Relaxed structures from a DFT study of a free-standing 1.16 nm thick (111) film of TaC (Fm-3m); 9 atomic layers, both faces Ta-terminated

They can include metastable forms, forms that only their symmetry keeps from distorting, and reference structures, such as a clean host or a free molecule. Many lattices were held, and may come from another functional.

A film (4 C and 5 Ta atoms), relaxed in PBEsol:
9
Lattice="3.1587 0 0 1.5793 2.7355 0 0 0 25.3" pbc="T T F"
Ta 1.579 0.912 7.691
C 3.159 1.824 8.773
Ta 0 0 10.093
C 1.579 0.912 11.388
Ta 3.159 1.824 12.65
C 0 0 13.912
Ta 1.579 0.912 15.207
C 3.159 1.824 16.527
Ta 0 0 17.609

A film (4 C and 5 Ta atoms), relaxed in r2SCAN:
9
Lattice="3.1587 0 0 1.5793 2.7355 0 0 0 25.3" pbc="T T F"
Ta 1.579 0.912 7.626
C 3.159 1.824 8.731
Ta 0 0 10.056
C 1.579 0.912 11.374
Ta 3.159 1.824 12.65
C 0 0 13.926
Ta 1.579 0.912 15.244
C 3.159 1.824 16.569
Ta 0 0 17.674
